Calculations on monoclinic ordered In0.75Al0.25N (Cm, no. 8) with r2SCAN + spin-orbit coupling (remark: The undoped crystal's own electrons and holes change the coefficient by 10 μV/K or more up to 10¹⁹ per cm³ at 900 K, and the second set's often at heavier doping and lower temperature too. Those values, of which some even have their sign reversed, hang on the gap, and on giving electrons and holes the same relaxation time. r2SCAN usually makes a gap too narrow. HSE06 gives these bands a gap of 1.42 eV) yield a undoped Seebeck coefficient (best conducting, 600 K) of -433 μV/K, a undoped Seebeck coefficient (best conducting, 900 K) of -300 μV/K, a undoped Seebeck coefficient (second, 600 K) of -584 μV/K, a undoped Seebeck coefficient (second, 900 K) of -387 μV/K, a undoped Seebeck coefficient (third, 600 K) of -529 μV/K and a undoped Seebeck coefficient (third, 900 K) of -337 μV/K. Calculations on hole-type charge carriers in rhombohedral VGa3O7 (R3m, no. 160) with HSE06 + spin-orbit coupling yield a Seebeck coefficient at 900 K (doping 1e+18 per cm³) of 830 μV/K, a Seebeck coefficient at 900 K (doping 1e+19 per cm³) of 632 μV/K, a Seebeck coefficient at 900 K (doping 1e+20 per cm³) of 434 μV/K and a Seebeck coefficient at 900 K (doping 1e+21 per cm³) of 240 μV/K. With r2SCAN, we obtain for cubic GaAuHf (F-43m, no. 216) (remark: without LO-TO splitting) a highest zone-center phonon frequency of 175 cm⁻¹. With r2SCAN, we obtain for orthorhombic ZnCrO4 (zinc chromate) (Cmcm, no. 63) (at 600 K) a cubic forces at classical thermal displacements percent of harmonic of 19, a four phonon percent of heat carrying phonons scattering of 16 and a tunnelling percent of conductivity of 21. Calculations on 1T-zirconium ditelluride (at 600 K) with r2SCAN+rVV10 (remark: metallic, and in good metals electrons carry most of the heat; by PBEsol + spin-orbit coupling, their part is 13 W/(m K) at 300 K; the lattice part leaves out scattering by electrons, so may be too high) yield a lattice thermal conductivity of 3.1 W/(m K), an isotopically pure lattice thermal conductivity of 3.1 W/(m K), a lattice thermal conductivity in 100 nm grains of 2.4 W/(m K), a lattice thermal diffusivity of 2.3 mm²/s, an isochoric heat capacity of 1.33 MJ/(m³ K) and a heat capacity weighted anharmonic linewidth percent of frequency of 3.4. With r2SCAN + spin-orbit coupling, we obtain for holes in Zn3Te2Se (Cc) a Seebeck coefficient at 900 K (doping 1e+18 per cm³) of 630 μV/K, a Seebeck coefficient at 900 K (doping 1e+19 per cm³) of 432 μV/K, a Seebeck coefficient at 900 K (doping 1e+20 per cm³) of 243 μV/K and a Seebeck coefficient at 900 K (doping 1e+21 per cm³) of 92 μV/K. Calculations on GeI2 (P63mc) with r2SCAN+rVV10 yield a rms displacement at 298 K (Ge, c) of 0.187 Å, a rms displacement at 298 K (Ge, perpendicular to c) of 0.149 Å, a rms displacement at 298 K (I, c) of 0.141 Å and a rms displacement at 298 K (I, perpendicular to c) of 0.123 Å. Calculations on rhombohedral TiAg6F12 (R-3, no. 148) with r2SCAN yield a formation energy of -1.9 eV per atom.